First-principles data

thermal ALD of Rh on Rh(111) from Rh(acac)(CO)2, then H2O2 (doses: 10 Pa for 2 s then 100 Pa for 10 s, with 5 s purges, acac: acetylacetonate) was studied in a mean-field microkinetic model on r2SCAN+rVV10//rev-vdW-DF2 (worse than guessing on published processes) (remark: this model missed its lab check; the model has no sink for the precursor's carbon, so any that stays limits growth; saturation is unsure, as dense layers rebuild the surface; the slab's lower magnetic state isn't used; no growth of Rh, with solid C favoured; that may be false, as this functional puts deposition too far uphill; not yet steady), where its net Rh loading per cycle at T = 100 °C equals 0.00 atoms/nm².
Within a mean-field microkinetic model on r2SCAN+rVV10//rev-vdW-DF2 (worse than guessing on published processes), an AB-type thermal ALD process (A = Rh(C2H4)2Cp, B = Si3H8) for RhSi on Si-terminated RhSi(011) in the MnP structure (lattice constants b < a < c) (doses: 10 Pa for 2 s then 100 Pa for 10 s, with 5 s purges) (remark: this model missed its lab check; the model has no sink for the precursor's carbon, so any that stays limits growth; self-limited growth, with solid C favoured) is found to have a net Rh loading per cycle at T = 400 °C of 1.0 atoms/nm² and a net Si loading per cycle at T = 400 °C of 1.3 atoms/nm².